DFT results

According to DD-RSH-CAM, substitutional titanium on the indium site (Ti_In) in ordered In0.25Al0.75As (No. 215) (ordered alloy) has a closest titanium–arsenic distance, charge state +1 of 2.47 Å, a displacement of Ti from the lattice site in charge state +1 of 0.02 Å, a closest titanium–arsenic distance, charge state 0 of 2.54 Å, a displacement of Ti from the lattice site in charge state 0 of 0.01 Å, a closest titanium–arsenic distance, charge state -1 of 2.59 Å and a displacement of Ti from the lattice site in charge state -1 of 0.00 Å.